formula; case; functional; remark; quadrupole coupling C_Q of ¹⁷O [MHz]
InGaZnO₄ in the amorphous state; "O atom (bonded to 1 In, 1 Ga and 2 Zn; 3.17 Å from the defect) at an O vacancy holding one H (charge -1; as H on metal; the missing O was bonded to 1 In, 1 Ga and 1 Zn; nearest metals Ga at 1.4 Å, In at 1.7 Å, Zn at 2.2 Å, Zn at 3.3 Å and In at 3.5 Å)"; HSE06 on r2SCAN geometries; "such values missed their lab check; a learned potential made the glass; metals trap two of the electrons, and in HSE06 such forms are almost never as stable as charge +1"; 3.36